Compound & Symmetry & Method & Enthalpy of mixing ΔH_mix from the P-3m1 end members YAgSe2 and YAgTe2 [meV atom⁻¹] \\
\hline
ordered YAgTe1.5Se0.5 & No. 164 & HSE & 9.966 \\